DFT results

With PBE+D3(BJ), we obtain for CaCdI4 (C2/m) an average distance from the I site to its 3 nearest neighbors of 3.064 angstrom.

Calculations on AlNbAs2I2 (P2/m) with r²SCAN+D3(BJ) yield an average distance from the I site to its 3 nearest neighbors of 2.930 angstrom.